First-principles data

With r2SCAN+rVV10, we obtain for Fm-3m YB12(110) on a F-43m ScPdSb(110) substrate (remark: this method failed a lab check: work of separation) an ideal work of separation (W_sep) of 2.54 J m⁻². With r2SCAN+rVV10 with HSE06 band edges, we obtain for 1L-ZrSe3 supported on Y(0001) (remark: the sheet didn't stay whole; this method failed a lab check: a barrier's change between two contacts, against spectra) a barrier height Φ_Bn of 0.255 eV and a barrier height Φ_Bp of 0.969 eV. With r2SCAN+rVV10 with HSE06 band edges, we obtain for F-43m GaAs(110) on Pnma MoO3(100) a valence band offset ΔE_v (positive if lower in MoO3) of 2.95 eV and a conduction band offset ΔE_c (positive if lower in MoO3) of 1.05 eV. With HSE06 + spin-orbit coupling, we obtain for the InAs0.5625P0.4375/InAs0.0625P0.9375 heterojunction, strained to InP (001) a conduction band offset ΔE_c (positive if lower in InAs0.5625P0.4375) of 0.233 eV, a valence band offset ΔE_v (positive if lower in InAs0.0625P0.9375) of 0.310 eV, a calculated band gap of InAs0.5625P0.4375 of 0.767 eV and a calculated band gap of InAs0.0625P0.9375 of 1.31 eV. With r2SCAN+rVV10, we obtain for Pmmn TaNi3(100) on Cmcm CrB(111) an ideal work of separation (W_sep) of 4.69 J m⁻², a shortest interatomic distance across the interface of 1.94 Å and a Φ(TaNi3) − Φ(CrB) of -0.108 eV. With r2SCAN+rVV10, we obtain for La2O2Te [I4/mmm] a r2SCAN+rVV10 work of adhesion W_ad with Al(111) of 0.43 J m⁻², an excess energy per unit area of the interface with aluminum (111) at the r²SCAN+rVV10 level of 1.55 J m⁻² and an adhesion-to-cohesion ratio for contact with aluminum (111) at the r²SCAN-rVV10 level of 0.196. Calculations on the In0.6875Ga0.3125As0.5P0.5/In0.4375Al0.5625As heterojunction, strained to InP (001) with HSE06 + spin-orbit coupling yield a conduction band offset ΔE_c (positive if lower in In0.6875Ga0.3125As0.5P0.5) of 0.473 eV, a valence band offset ΔE_v (positive if lower in In0.4375Al0.5625As) of 0.109 eV, a calculated band gap of In0.6875Ga0.3125As0.5P0.5 of 0.945 eV and a calculated band gap of In0.4375Al0.5625As of 1.53 eV. Calculations on Fm-3m Al(100) on I41/a SrWO4(001) with r2SCAN+rVV10 (remark: this method failed a lab check: work of separation) yield an ideal work of separation (W_sep) of 0.676 J m⁻². Calculations on P21/m Zn3Mo2O9(001) on an I41/a SrWO4(112) substrate with r2SCAN+rVV10 yield an ideal work of separation (W_sep) of 1.03 J m⁻², a shortest interatomic distance across the interface of 1.97 Å and an interface dipole potential of 0.271 eV. Calculations on R-3m RbTbSe2(0001) on P63/mmc WSe2(0001) with r2SCAN+rVV10 yield an ideal work of separation (W_sep) of 0.211 J m⁻², a shortest interatomic distance across the interface of 3.46 Å and an interface dipole potential of -1.79 eV. With r2SCAN+rVV10 with HSE06 band edges, we obtain for the Pm-3m YMg(100)/Fd-3m MgIn2S4(100) interface (remark: this method failed a lab check: a barrier's change between two metals on one substrate) a barrier height Φ_Bn of 0.0255 eV and a barrier height Φ_Bp of 2.70 eV. Calculations on P63/mmc GaS(0001) on P42/mnm TiO2(100) with r2SCAN+rVV10 yield an ideal work of separation (W_sep) of 0.243 J m⁻², a shortest interatomic distance across the interface of 3.14 Å and an interface dipole potential of -0.0527 eV. Calculations on the P63/mmc BN(0001)/I4/mmm Rb2CaH4(001) interface with r2SCAN+rVV10 with HSE06 band edges yield a valence band offset ΔE_v (positive if lower in Rb2CaH4) of -1.75 eV and a conduction band offset ΔE_c (positive if lower in Rb2CaH4) of -0.657 eV. Calculations on I4/mmm Cs2HgO2(001) on a F-43m InAs(100) substrate with r2SCAN+rVV10 yield an ideal work of separation (W_sep) of 0.565 J m⁻², a shortest interatomic distance across the interface of 2.22 Å and an interface dipole potential of -3.49 eV. With HSE06 + spin-orbit coupling, we obtain for the InP/In0.6875Al0.3125P heterojunction, strained to InP (001) a conduction band offset ΔE_c (positive if lower in InP) of 0.416 eV, a valence band offset ΔE_v (positive if lower in In0.6875Al0.3125P) of 0.0344 eV, a calculated band gap of InP of 1.38 eV and a calculated band gap of In0.6875Al0.3125P of 1.83 eV. With r2SCAN+rVV10 with HSE06 band edges, we obtain for the C2/c Ta2O5(111)/C2/c SrGeO3(10-1) interface a valence band offset ΔE_v (positive if lower in SrGeO3) of 0.639 eV and a conduction band offset ΔE_c (positive if lower in SrGeO3) of 0.0564 eV.